r2SCAN+rVV10 predicts that a free-standing (100) film of 6 cation layers cut from non-polar orthorhombic (Pbcn) Hf0.5Zr0.5O2 (indexed on a 4.9 × 5.7 × 5.2 Å cell, Hf and Zr in alternate planes, with 1 × (O replaced by NH) on each face per 30 Å² cell) (remark: not checked against measurements; it may have no barrier to the lower form; only metastable) has a spacing between cation layers 1 and 2 (counted from the surface, mean of both faces) of 2.231 Å, a spacing between cation layers 2 and 3 (counted from the surface, mean of both faces) of 2.519 Å and a spacing between cation layers 3 and 4 (counted from the surface, mean of both faces) of 2.454 Å.